First-principles data

Calculations on BiPb₂S₆Sb (C2/m) with PET-MAD-S 1.6 (machine-learned potential) yield a mean atomic volume of 26.0 Å^3/atom.
Calculations on YCu (Pm-3m) with DFT-PBE yield a mean atomic volume of 21.0 Å^3/atom.